## Fm-3m Cu (100)/R-3c InF3 (10-14), fit 2
r2SCAN+rVV10 results
remark: this method failed a lab check: work of separation
work of separation: 1.23 J/m^2

## Pmc21 AlGaN2 (010) [wurtzite (10-10)]/P63mc AlN (10-10)
r2SCAN+rVV10 results
work of separation: 4.89 J/m^2
shortest distance across the interface: 1.88 Å
interface dipole Δ: 0.321 eV

## Im-3m Mo (110)/Fm-3m CaF2 (111), fit 3
r2SCAN+rVV10 results
shortest distance across the interface: 2.37 Å
interface dipole Δ: 1.36 eV

## hexagonal ZrNb2AlC2 in P63/mmc
DFT (r2SCAN) results
formation energy: -0.74 eV atom⁻¹

## tetragonal Cd6OS5 in P-4m2
HSE06 with spin-orbit coupling where it matters, over all directions results
conduction-band effective mass: 0.18 m_0

## In0.4375Ga0.5625As0.9375Sb0.0625/AlAs0.3125Sb0.6875 heterostructure (substrate: InP(001))
HSE06 + SOC results
conduction-band edge of AlAs0.3125Sb0.6875 above that of In0.4375Ga0.5625As0.9375Sb0.0625: 0.884 eV
valence-band edge of In0.4375Ga0.5625As0.9375Sb0.0625 above that of AlAs0.3125Sb0.6875: -0.0996 eV
computed band gap Eg of In0.4375Ga0.5625As0.9375Sb0.0625: 0.539 eV
computed band gap Eg of AlAs0.3125Sb0.6875: 1.32 eV

## tetragonal Li3Zn2Be8B3O16 in P-4, (104) surface plane
DFT (r2SCAN) results
surface formation energy: 1.26 J/m^2

## Ti2WIn in Fm-3m
DFT (r2SCAN) results
magnetic moment: 0.00 μ_B/atom

## Cmcm Pd3Te2 (110)/P63mc AlN (10-10)
r2SCAN+rVV10 results
remark: this method failed a lab check: work of separation
work of separation: 1.55 J/m^2

## I-42d AgInTe2 (001)/Fm-3m PbTe (100)
r2SCAN+rVV10 results
work of separation: 0.259 J/m^2
shortest distance across the interface: 3.31 Å
interface dipole Δ: 0.129 eV

## P63/mmc Nb2AlC(0001) on F-43m ZnS(110)
r2SCAN+rVV10 results
remark: this method failed a lab check: work of separation
work of separation: 2.83 J/m^2

## In0.25Ga0.75As0.25Sb0.75/In0.25Al0.1875Ga0.5625As0.25Sb0.75 heterostructure (substrate: InAs(001))
HSE06 + SOC results
conduction-band edge of In0.25Al0.1875Ga0.5625As0.25Sb0.75 above that of In0.25Ga0.75As0.25Sb0.75: 0.203 eV
valence-band edge of In0.25Ga0.75As0.25Sb0.75 above that of In0.25Al0.1875Ga0.5625As0.25Sb0.75: 0.0936 eV
computed band gap Eg of In0.25Ga0.75As0.25Sb0.75: 0.347 eV
computed band gap Eg of In0.25Al0.1875Ga0.5625As0.25Sb0.75: 0.643 eV

## orthorhombic BeGa2GeN4 in Pmn21
r2SCAN+rVV10 results
computed band gap: 3.09 eV

## P21/c TaON (111)/P2/c ScTaO4 (11-1), fit 2
r2SCAN+rVV10 results
work of separation: 2.74 J/m^2
shortest distance across the interface: 1.97 Å
interface dipole Δ: 0.104 eV

## film of Zr (0001) on YF3 (111)
r2SCAN+rVV10 results
remark: this method failed a lab check: a work of adhesion's change between two substrates
work of separation: 1.27 J/m^2
W_adh (upper limit 2 × metal surface energy): 1.27 J/m^2
angle of contact: 111 deg

## 2D heterostructure MoTeS/WTe2
r2SCAN+rVV10 results
remark: unreliable, as it has next to no gap
interlayer binding energy: 18.1 meV/Å²
interlayer distance d: 3.59 Å
interface dipole Δ: 0.222 eV